| crystal | space group | functional | result |
|---|---|---|---|
| Ho7Au2Te2 | C2/m | r²SCAN | stiffness coefficient c46 3.3 GPa |
| C7H6CuN4 | Cmcm | r2SCAN+rVV10 | hole effective mass along [001] 3.2 mₑ; m_h* along a 14 mₑ |
| Hf4S8Y | R-3m, No. 166 | r²SCAN | stiffness coefficient c11 157 GPa; stiffness coefficient c12 34.8 GPa; stiffness coefficient c13 35.4 GPa; stiffness coefficient c33 81.8 GPa; stiffness coefficient c44 38.7 GPa; stiffness coefficient c14 -13.8 GPa |
| HfPt2Zn | Fm-3m, No. 225 | r²SCAN | real permittivity ε′ at 633 nm -8.4; dielectric loss factor ε″ at 633 nm wavelength 4.2 |
| La5Y7 | C2/m, No. 12 | r²SCAN | cell volume per atom 35.4 Å3/atom |
| AuRh4Sb3Sr2 | P-4m2, No. 115 | r²SCAN | density of states at the Fermi level with spin-orbit coupling 0.67 per eV per atom |
| B2GaPt9Y3 | P-3m1, No. 164 | r²SCAN | 4p orbital population per Ga atom (occupied states) 2.4; Ga 4p-band center vs. E_F (occupied states) -4.21 eV; 2p orbital population per B atom (occupied states) 2.7; B 2p-band center vs. E_F (occupied states) -5.63 eV |
| CuIrScZr | F-43m, No. 216 | r²SCAN | real permittivity ε′ at 633 nm -0.84; dielectric loss factor ε″ at 633 nm wavelength 11 |
| Cr2NiO8Pb | P-3m1, No. 164 | r2SCAN+U | calculated band gap 2.62 eV |
| Ag2F8GaPb | P2/m, No. 10 | r2SCAN shifted to the HSE06 gap | calculated absorption edge offset above E_g 0.04 eV; direct optical absorption onset E_onset at 10 μm⁻¹ 1.03 eV; optical absorption coefficient for vertical transitions at a wavelength of 589 nm 0.91 per μm; ideal solar conversion efficiency of a 0.5 micron thick PV cell without phonon-assisted absorption 24.3 % |
| Br2I2PbRb2 | I4/mmm, No. 139 | r2SCAN shifted to the HSE06 gap + SOC | calculated absorption edge offset above E_g 0.00 eV; direct optical absorption onset E_onset at 10 μm⁻¹ 3.02 eV; optical absorption coefficient for vertical transitions at a wavelength of 589 nm 4.3 per μm; ideal solar conversion efficiency of a 0.5 micron thick PV cell without phonon-assisted absorption 27.2 % |
| Ca2BiFeO6 | C2/m | r2SCAN+U | principal component of the electric field gradient at the calcium site -2.75 ×10²¹ V/m²; Ca-site field-gradient asymmetry parameter 0.52; Ca quadrupolar coupling constant C_Q (absolute value) 2.71 MHz; highest nuclear quadrupole resonance frequency of calcium 0.565 MHz; principal component of the electric field gradient at the bismuth site -4.24 ×10²¹ V/m²; Bi-site field-gradient asymmetry parameter 0.80 |
| PRbSe3 | P3_121, No. 152 | r2SCAN+rVV10 | 4p orbital population per Rb atom (occupied states) 6.0; VBM-referenced center of mass of the occupied Rb 4p partial DOS -10.31 eV; 3p orbital population per P atom (occupied states) 3.0; 4p orbital population per Se atom (occupied states) 4.5; VBM-referenced center of mass of the occupied Se 4p partial DOS -2.18 eV |
| SrHfSi2O7 | C2 | r²SCAN | electron effective mass for density of states calculations 0.54 mₑ; CB effective density of states at 300 K 9.8e+18 cm⁻³; E_CB2 − E_CB1 0.27 eV; effective hole mass 3.8 mₑ; m_dh* 4.4 mₑ; N_v at 300 K 2.3e+20 cm⁻³ |
| K2MgNpO6 | Fm-3m, No. 225 | r²SCAN | magnetisation μ_0M 0.085 T; degree of spin polarisation at the Fermi energy -100 % |
| Ge2HfO7Sn | C2, No. 5 | r²SCAN | average Hf Bader charge 2.76 e; average Sn Bader charge 1.53 e; average Ge Bader charge 2.51 e; average O Bader charge -1.33 e |